Simulation summary

With DFT-r2SCAN, we obtain for Mg3NbAu4 (space group P4/mmm) (-1% biaxial strain in the (001) plane) a strain along the (001) plane normal of 1.377 %.
With DFT-r2SCAN, we obtain for Pb6CdS7 (space group I4/mmm) (-1% biaxial strain in the (001) plane) a strain along the (001) plane normal of 0.277 %.
Calculations on Zr4N5 (space group I4/m) (-0.8% biaxial strain in the (001) plane) with DFT-r2SCAN yield a strain along the (001) plane normal of 0.596 %.
Calculations on Ag3BiSe4 (space group I-42m) (+1.2% biaxial strain in the (001) plane) with DFT-r2SCAN yield a strain along the (001) plane normal of -2.004 %.
With DFT-PBEsol, we obtain for Hf2MoCo6Al3 (space group P4/mmm) (+2.4% biaxial strain in the (001) plane) a strain along the (001) plane normal of -2.262 %.
Calculations on HfTiO4 (space group P-421m) (-0.5% biaxial strain in the (001) plane) with DFT-PBEsol yield a strain along the (001) plane normal of 0.318 %.
Calculations on bilayer strontium ruthenate (space group I4/mmm) (-2.4% biaxial strain in the (001) plane) with DFT-r2SCAN yield a strain along the (001) plane normal of 1.728 %.
Calculations on D022 VPt3 (space group I4/mmm) (-2.4% biaxial strain in the (001) plane) with DFT-PBEsol yield a strain along the (001) plane normal of 2.682 %.
Calculations on CaZnSiGeN4 (space group I-4) (+2% biaxial strain in the (001) plane) with DFT-HSE06 yield a strain along the (001) plane normal of -3.663 %.
Calculations on VNi3Se4 (space group P-42m) (+2% biaxial strain in the (001) plane) with DFT-r2SCAN yield a strain along the (001) plane normal of -1.208 %.
Calculations on ordered Zr0.5Ti0.5Pd (space group P4/mmm) (-1% biaxial strain in the (001) plane) with DFT-r2SCAN yield a strain along the (001) plane normal of 1.077 %.
With DFT-PBEsol, we obtain for Mn3Fe3PtCo (space group P4mm) (+0.75% biaxial strain in the (001) plane) (remark: doubtful) a strain along the (001) plane normal of -0.627 %.
With DFT-HSE06, we obtain for Ag3PS4 (space group I-42m) (-3% biaxial strain in the (001) plane) a strain along the (001) plane normal of 4.169 %.
Calculations on CdSc2Zr (space group P4/mmm) (+2.25% biaxial strain in the (001) plane) with DFT-r2SCAN yield a strain along the (001) plane normal of -2.894 %.
With DFT-PBEsol, we obtain for Yb2Eu2Bi2O (space group I4/mmm) (+3% biaxial strain in the (001) plane) a strain along the (001) plane normal of -1.369 %.
With DFT-r2SCAN, we obtain for Rb2Cu2TiS4 (space group P42/mcm) (+1% biaxial strain in the (001) plane) a strain along the (001) plane normal of -0.760 %.
Calculations on scheelite zirconium germanate (-0.5% biaxial strain in the (001) plane) with DFT-r2SCAN yield a strain along the (001) plane normal of 0.443 %.
Calculations on TaPt6Sn (space group P4/mmm) (-3% biaxial strain in the (001) plane) with DFT-r2SCAN yield a strain along the (001) plane normal of 3.490 %.
With DFT-r2SCAN, we obtain for La2Pt2Pd4B (space group I4/mmm) (+2% biaxial strain in the (001) plane) a strain along the (001) plane normal of -2.480 %.
Calculations on Hg2Zn3Te5 (space group I-4m2) (+3% biaxial strain in the (001) plane) with DFT-r2SCAN yield a strain along the (001) plane normal of -3.720 %.
With DFT-PBEsol, we obtain for Mn5ZnGa4 (space group P4/mmm) (+1.6% biaxial strain in the (001) plane) a strain along the (001) plane normal of -2.123 %.
With DFT-HSE06, we obtain for Rb2TiWN4 (space group I-4) (+2% biaxial strain in the (001) plane) a strain along the (001) plane normal of -1.741 %.
With DFT-r2SCAN, we obtain for PtPd2Au (space group P4/mmm) (+1% biaxial strain in the (001) plane) a strain along the (001) plane normal of -1.556 %.
With DFT-r2SCAN, we obtain for AgAlGeO4 (space group I-4) (+2.4% biaxial strain in the (001) plane) a strain along the (001) plane normal of -3.365 %.